Simulation summary

| formula | symmetry | functional | real relative permittivity (n² − k²) at 633 nm | imaginary part of the dielectric function at 633 nm |
|---|---|---|---|---|
| Y2ScCu | P4mm | DFT-r2SCAN | -3.4 | 13 |
| Sr$_2$Pd$_4$Zn$_3$Sn | P$\bar{4}$m2, no. 115 | DFT-r2SCAN | -9.9 | 12 |
| La$_2$Pt$_3$ | Fdd2, no. 43 | DFT-r2SCAN | 2.7 | 20 |
| LaPdPt$_2$Si$_2$ | P$\bar{3}$m1, no. 164 | DFT-r2SCAN | -3.0 | 12 |
| SrAuAl$_4$ | Cmcm, no. 63 | DFT-r2SCAN | -3.4 | 28 |
| NiAuAl$_2$ | P4/mmm, no. 123 | DFT-r2SCAN | -9.0 | 23 |
| ThNi$_2$Al$_3$ | P6/mmm, no. 191 | DFT-r2SCAN | 0.35 | 24 |
| Sc2Pd2Ga | Immm | DFT-r2SCAN | -3.5 | 14 |
| LaYBi$_2$ | R$\bar{3}$m, no. 166 | r²SCAN+rVV10 | 10 | 12 |
| TiTa$_3$ | P4/mmm, no. 123 | DFT-r2SCAN | -5.6 | 7.4 |
| Ti3IrN | Cmcm | DFT-r2SCAN | 4.1 | 21 |
| Pt$_5$Ge$_2$ | P4/mmm, no. 123 | DFT-r2SCAN | 1.7 | 49 |
| Ca$_3$Mg$_2$Ag$_7$ | R$\bar{3}$m, no. 166 | DFT-r2SCAN | -14 | 4.7 |
| Sr$_2$AlSn | P2$_1$/m, no. 11 | DFT-r2SCAN | 5.7 | 15 |
| Sc$_2$MnCuC | P4/mmm, no. 123 | DFT-r2SCAN | 2.8 | 11 |
| Y$_8$CN$_3$S$_4$ | R$\bar{3}$m, no. 166 | DFT-r2SCAN | 1.7 | 2.3 |